According to DFT (PBEsol), titanium orthosilicate (C2, monoclinic) (-1% isotropic strain within the (001) plane) (remark: doubtful) has a hole conductivity effective mass (directional harmonic mean) of 1.932 mₑ.
At the TPSS level, AgRbCsSbCl6 (F-43m, cubic) shows a hole conductivity effective mass (directional harmonic mean) of 0.422 mₑ.
According to DFT (r2SCAN), ordered KCl0.2Br0.8 (I4/mmm, tetragonal) has a hole conductivity effective mass (directional harmonic mean) of 1.797 mₑ.
At the rev-vdW-DF2 level, InB5N6 (Cm, monoclinic) (remark: doubtful) shows a hole conductivity effective mass (directional harmonic mean) of 1.056 mₑ.
At the AM05 level, Mg4NSbCl2 (I-4m2) shows a hole conductivity effective mass (directional harmonic mean) of 0.537 mₑ.
At the DFT (PBE) level, Al2In5PAs6 (Imm2, orthorhombic) (-0.5% isotropic strain within the (001) plane) shows a hole conductivity effective mass (directional harmonic mean) of 0.071 mₑ.
At the DFT (PBE) level, AlGa2InO6 (Cm, monoclinic) shows a hole conductivity effective mass (directional harmonic mean) of 5.629 mₑ, a Hill-averaged shear modulus GH of 43.34 GPa, a Hill-averaged Young's modulus of 117.5 GPa, a VRH Poisson's ratio of 0.355 and a longitudinal sound speed in the polycrystalline material of 5.972 km s⁻¹.
At the r²SCAN+D3(BJ) level, Zn2HgCdS4 (P3m1, trigonal) shows a hole conductivity effective mass (directional harmonic mean) of 0.395 mₑ.